Formula, Symmetry, Case, Method, Remark, Surface energy σ [J m⁻²]
Mg5Zr4, I4/mmm, "(100) surface, 9.8 Å film", PBEsol, -, 1.1
KCO₂H, Cmcm, "(100) surface, d_slab = 11.7 Å", WC, doubtful: it includes the strain energy of another functional's geometry, 0.2
BiSb₃Te₆, Imm2, "(100) surface, d_slab = 6.5 Å", SCAN+rVV10, doubtful: it includes the strain energy of another functional's geometry, 0.4
Rb₅Au₃O₂ (rubidium gold oxide), Pbam, "(100) surface, d_slab = 11.0 Å", PBEsol, -, 0.3